Calculated properties

1. VTa4NbC6 [P3m1]: LDA density of states within about 0.4 eV of the Fermi level 0.362 states/eV per atom
2. tetragonal MoTiBa$_2$O$_6$ [I4/mmm, no. 139], neutral Ba-site vacancy (VBa), 30-atom simulation cell: PBEsol density of states within about 0.4 eV of the Fermi level 0.287 states/eV per atom
3. Ti4CrPd3 [P4/mmm]: PBEsol density of states within about 0.4 eV of the Fermi level 1.087 states/eV per atom
4. tetragonal YLa$_2$Sb$_2$ [P4/mbm, no. 127]: r²SCAN+SOC density of states within about 0.4 eV of the Fermi level 0.833 states/eV per atom